First-principles data

Within rev-vdW-DF2, CHCCCHCCO adsorbed on Ir(100) is found to have a shortest bond from adsorbate C to surface Ir of 2.03 Å, a longest C-H bond length within the adsorbate of 1.10 Å, a longest C-C bond length within the adsorbate of 1.50 Å and a C-O bond length within the adsorbate of 1.21 Å.